AB-type thermal ALD of PtSi (A = PtCl2(CO)2, B = SiH2Cl2) on Si-terminated PtSi(011) (cell axes b < a < c), doses: 10 Pa for 2 s then 100 Pa for 10 s, with 5 s purges; a mean-field microkinetic model on optB88-vdW//rev-vdW-DF2 (worse than guessing on published processes) (remark: this model missed its lab check; growth from the precursor alone may be false; the model has no sink for the precursor's carbon, so any that stays limits growth; some by-products' volatility is assumed; saturation is unsure, as dense layers rebuild the surface; a dose's limit may be the assumed depth at some temperatures); lowest temperature of the ALD window (scanned from 50 to 400 °C) 325 °C
substrate-free Hf0.5Zr0.5O2 film with a thickness of 3 cation layers, cut parallel to the (111) plane of the polar Pca21 crystal, polar axis c, Hf and Zr in alternate planes, with 1 × (OH⁻ added on the positive face and H⁺ added on the negative face) per 45 Å² cell; one-shot HSE06 on r²SCAN+rVV10 orbitals and geometries (remark: this method missed its lab check; sensitive to the arrangement of H; the k-mesh can miss a band edge); ionisation energy (from the bulk band edge, polarization's positive face) 7.73 eV; ionisation energy (from the bulk band edge, polarization's negative face) 7.31 eV